Calculated properties

Formula & Symmetry & Theory & Lowest zone-center optical phonon frequency (negative if imaginary) [cm-1] \\
\hline
TiPtS$_{3}$Te & P3m1, #156 & r2SCAN+D3(BJ) & 33.61 \\